Computed values

rSCAN predicts that cubic OsGe (osmium germanide) in P2₁3, cubic (remark: doubtful: it includes the strain energy of another functional's geometry) has a ΔEf of 0.10 eV atom⁻¹. HSE06 gives triclinic RbScZnBr₃Cl₃ in P1, triclinic a ΔEf of -1.82 eV atom⁻¹. r2SCAN predicts that rhombohedral GaAlNAs in R3m, rhombohedral has a ΔEf of -0.39 eV atom⁻¹. PBEsol predicts that LaY2Cu3O6 in C2/m has a ΔEf of -2.37 eV atom⁻¹. MACE-MPA-0 (machine-learned potential) predicts that SrRuP in P4/nmm has a ΔEf of -0.87 eV atom⁻¹. optB88-vdW gives triclinic ordered HfTe₀.₅Se₀.₅S₄ in P-1, triclinic (remark: doubtful: it includes the strain energy of another functional's geometry) a ΔEf of -0.85 eV atom⁻¹. r2SCAN predicts that tetragonal Y-Hf-Zn compound YHfZn₂ in P4/mmm, tetragonal has a ΔEf of -0.28 eV atom⁻¹. PBEsol gives cubic Nb₃AuN (niobium gold nitride) in Pm-3m, cubic a ΔEf of -0.66 eV atom⁻¹. SevenNet-0 (machine-learned potential) predicts that orthorhombic PbCdSn₂Se₄ (lead cadmium tin selenide) in Pmmm, orthorhombic has a ΔEf of -0.49 eV atom⁻¹. r2SCAN gives orthorhombic Ti-Ga compound Ti₃Ga₅ in Pmmm, orthorhombic a ΔEf of -0.49 eV atom⁻¹. LDA predicts that KRbH2F4 in I422 has a ΔEf of -2.50 eV atom⁻¹. rev-vdW-DF2 predicts that rhombohedral Al₄BAs₅ in R3m, rhombohedral has a ΔEf of -0.29 eV atom⁻¹. optB86b-vdW predicts that monoclinic Ag-Au-In compound Ag₄Au₂In in Cm, monoclinic (remark: doubtful: it includes the strain energy of another functional's geometry) has a ΔEf of -0.08 eV atom⁻¹. LDA predicts that monoclinic KSbS in P2₁/m, monoclinic (remark: doubtful: it includes the strain energy of another functional's geometry) has a ΔEf of -0.67 eV atom⁻¹. r2SCAN predicts that RbLi2YCl6 in R-3 has a ΔEf of -2.36 eV atom⁻¹. SG4 predicts that tetragonal Y-Ag-Zn compound YAg₂Zn₂ in I4/mmm, tetragonal has a ΔEf of -0.23 eV atom⁻¹. LDA gives tetragonal LaZn₂P₂ (lanthanum zinc phosphide) in I4/mmm, tetragonal a ΔEf of -0.69 eV atom⁻¹. SevenNet-l3i5 (machine-learned potential) gives tetragonal ordered Ba₀.₅Ca₂.₅GaO in I4/mmm, tetragonal a ΔEf of -1.32 eV atom⁻¹. PET-OMat-S (machine-learned potential) predicts that Cu2CdSiS2Te2 in Fmm2 has a ΔEf of -0.30 eV atom⁻¹. HSE06 predicts that cubic Mg-Hf-Ir compound MgHf₂Ir in Fm-3m, cubic (remark: doubtful: it includes the strain energy of another functional's geometry) has a ΔEf of -0.39 eV atom⁻¹. HSE06 gives hexagonal Al₂C (aluminum carbide) in P6₃/mmc, hexagonal a ΔEf of -0.09 eV atom⁻¹. PBEsol predicts that Pt4NbV3 in I4/mmm has a ΔEf of -0.59 eV atom⁻¹. r2SCAN+rVV10 predicts that güggenite (MgCu₂O₃) has a ΔEf of -1.46 eV atom⁻¹. PET-OMat-S (machine-learned potential) predicts that tetragonal ordered Rb₀.₅K₀.₅CaP in P4mm, tetragonal has a ΔEf of -0.79 eV atom⁻¹. MS-PBEl gives cubic LiVOsGe (lithium vanadium osmium germanide) in F-43m, cubic a ΔEf of -0.36 eV atom⁻¹. PET-OMat-S (machine-learned potential) predicts that trigonal CoPd₂Si₆ (cobalt palladium silicide) in P-3m1, trigonal (remark: doubtful: it relaxed to a cell whose proportions differ from the given one's by over 8%) has a ΔEf of -0.30 eV atom⁻¹. PBEsol gives tetragonal Ta-Nb-W compound Ta₄Nb₃W in P4/mmm, tetragonal a ΔEf of -0.02 eV atom⁻¹. PBEsol gives monoclinic KNaCdO₂ (potassium sodium cadmium oxide) in C2/m, monoclinic a ΔEf of -1.17 eV atom⁻¹. PBEsol predicts that cubic OsPdAs (osmium palladium arsenide) in F-43m, cubic has a ΔEf of 0.13 eV atom⁻¹. MACE-MPA-0 (machine-learned potential) predicts that tetragonal Ta-Ir-Au-Ni compound TaIrAuNi in I-4m2, tetragonal has a ΔEf of -0.25 eV atom⁻¹. HSE06 predicts that rhombohedral NbTi₂C₂ (niobium titanium carbide) in R-3m, rhombohedral has a ΔEf of -0.83 eV atom⁻¹. PET-OMat-S (machine-learned potential) gives Hg2Zn2Se3Te in P-4m2 a ΔEf of -0.41 eV atom⁻¹.